{"compound": "Ca5Co2Sc2O12", "space_group": "C2", "method": "r2SCAN+U", "bulk modulus divided by modulus of rigidity": 1.76, "longitudinal sound velocity v_L [km/s]": 7.24, "v_t [km/s]": 4.12, "average acoustic velocity [km/s]": 4.58, "θ_D [K]": 592, "minimum phonon thermal conductivity [W m⁻¹ K⁻¹]": 1.6}
{"compound": "AmGe(PO₄)₂", "space_group": "C2/m", "method": "r2SCAN", "Am atomic magnetic moment μ(Am) [μB]": 6.45}